DFT results

La2ZrRh4Sb3 in P-4m2 by HISS -> mean density of states in a window of roughly ±0.4 eV centred on E_F 0.490 states/eV per atom
Co4 Mn2 Pd3 in C2/m, monoclinic by HSE06 hybrid DFT -> calculated band gap E_g 0.00 eV
Cd6 S1 Se1 Te4 in P3m1, trigonal by HSE12 -> calculated maximum bandgap in the neighbourhood of the Fermi energy 1.354 eV, calculated ε(lowest unoccupied) − ε(highest occupied) 1.354 eV
Mo4 Si3 V1, (101)-oriented slab, ~11 Å thick, indexed on the ordered crystal's axes, outermost Mo replaced by W by r2SCAN meta-GGA -> calculated band gap E_g 0.00 eV
BaAu2BiSb in P4/nmm, (100) surface, 9.9 Å film by PET-OMAD-S (machine-learned potential) -> specific surface energy 0.49 J/m^2
La2Sc in R32, (10-10) surface, 5.3 Å film by DFT-LDA -> work function φ 3.23 eV
Ba2 N3 P1 Ti2 in Imma, orthorhombic by MACE-MPA-0 (machine-learned potential) -> G_Hill 36.89 GPa, VRH Young's modulus 94.31 GPa, maximum zone-centre phonon frequency ω_max of the modelled cell 725.1 cm-1, Poisson's ratio ν_H in the Hill approximation 0.278, polycrystalline longitudinal elastic wave velocity v_l 4.920 km/s, shear sound speed (polycrystalline) 2.728 km/s
Ag1 Cu1 Ni6 in P-1, triclinic by HISS -> total magnetic moment per atom 0.64 Bohr magnetons per atom
ThNI in P4/nmm, sheet, 1 layer by r²SCAN+D3(BJ) -> cleavage energy 0.28 J/m^2
Au3 In1 Sn1 in Pmmn, orthorhombic by r2SCAN meta-GGA -> mean density of states in a window of roughly ±0.4 eV centred on E_F 0.361 states/eV per atom
Au9 Mg2 in P-1, triclinic, V_Mg⁰, Mg-rich limit, 33-atom supercell by SevenNet-0 (machine-learned potential) -> defect formation energy 1.88 eV
Cs4IrO4 in C2/m by SevenNet-0 (machine-learned potential) -> atomic volume 26.5 Å3/atom
Al1 Co1 Ga1 Hf2 Ir2 Ni1 in I2_12_12_1, orthorhombic by DFT (PBEsol) -> mean density of states in a window of roughly ±0.4 eV centred on E_F 0.531 states/eV per atom, spin polarization near E_F 8.68 %, highest spin moment of any atom 1.012 Bohr magnetons, excess enthalpy over a mechanical mixture of P-4m2 Hf2Ir2CoNiAl2 and P-4m2 Hf2Ir2CoNiGa2 -2.520 meV per atom
As6 Mg4 Rh7 in Im-3m, cubic, V_As⁰, 34-atom simulation cell by r2SCAN meta-GGA -> average outward displacement of the defect's nearest neighbors 0.086 Å, largest displacement magnitude among host-lattice atoms 0.246 Å
C2 Cu1 N3 in Cmcm, orthorhombic, As_Cu, on 1 of 6 sublattice sites by SCAN+rVV10 -> net μ_spin per cell 2 Bohr magnetons, highest spin moment of any atom 0.652 Bohr magnetons
Ba2 Cu3 Mg1 Sb4 in C222, orthorhombic by r2SCAN meta-GGA -> lattice parameter a 6.678 Å, unit-cell edge length b 6.704 Å, lattice parameter c 11.15 Å